r²SCAN predicts that BaAu₂Ga₃ (P6/mmm) has an Im ε_inter at ħω = 0.5 eV of 62, an Im ε_inter at ħω = 0.75 eV of 40, an Im ε_inter at ħω = 1 eV of 40, an Im ε_inter at ħω = 1.25 eV of 30, an Im ε_inter at ħω = 1.5 eV of 21 and an Im ε_inter at ħω = 2 eV of 16.
r2SCAN+rVV10 predicts that La4ScTe5 (R-3m) has an Im ε_inter at ħω = 3 eV of 2.2 and an Im ε_inter at ħω = 5 eV of 9.5.
r²SCAN gives Mg₄CdIn₃ (P4/mmm) an Im ε_inter at ħω = 3 eV of 7.1 and an Im ε_inter at ħω = 5 eV of 1.1.
r²SCAN predicts that W₃MoCr₄ (P4/mmm) has an Im ε_inter at ħω = 3 eV of 26 and an Im ε_inter at ħω = 5 eV of 22.
r²SCAN gives Sr₄Sn₅Ge₂ (P2/m) an Im ε_inter at ħω = 3 eV of 11 and an Im ε_inter at ħω = 5 eV of 5.6.
r²SCAN predicts that Ti₂TaNb (F-43m) has an Im ε_inter at ħω = 3 eV of 16 and an Im ε_inter at ħω = 5 eV of 12.
r²SCAN gives La₃Zn₃Al₈ (Immm) an Im ε_inter at ħω = 3 eV of 16 and an Im ε_inter at ħω = 5 eV of 7.1.
r²SCAN predicts that HfNiCu (Cmmm) has an Im ε_inter at ħω = 3 eV of 21 and an Im ε_inter at ħω = 5 eV of 11.
r2SCAN+rVV10 predicts that GaGeSb (P-3m1) has an Im ε_inter at ħω = 3 eV of 20 and an Im ε_inter at ħω = 5 eV of 11.
r²SCAN predicts that Cu₂AuZn₃ (Cmmm) has an Im ε_inter at ħω = 0.5 eV of 76, an Im ε_inter at ħω = 0.75 eV of 22, an Im ε_inter at ħω = 1 eV of 8.3, an Im ε_inter at ħω = 1.25 eV of 4.3, an Im ε_inter at ħω = 1.5 eV of 4.1 and an Im ε_inter at ħω = 2 eV of 9.0.
r2SCAN+rVV10 gives Sr₂YbS₃ (P-3m1) an Im ε_inter at ħω = 3 eV of 0.52 and an Im ε_inter at ħω = 5 eV of 4.3.
r²SCAN gives SrY₄S₅ (C2/m) an Im ε_inter at ħω = 3 eV of 0.92 and an Im ε_inter at ħω = 5 eV of 3.4.